Computed values

When a surface As atom (bonded to 2 Ga and In, and to Ga of the adsorbate; 0.4 Å below the adsorbate-free surface's top heavy atom) beside reacted GaMe3 (split into C2H6Ga (on As) and CH3 (on Ga)) on clean In<sub>0.5</sub>Ga<sub>0.5</sub>As(110) (surface concentration Γ = 0.69 nm⁻²) is calculated with HSE06 ΔSCF on r2SCAN+rVV10 geometries (remark: its lab check passed, but had no case like this; the alloy is an ordered stand-in; its calibration, in a metal, may not carry over; other products may be lower), the As 3d5/2 binding energy (referenced to the vacuum level of the adsorbate-free surface, calibrated to one measured line) is 45.73 eV.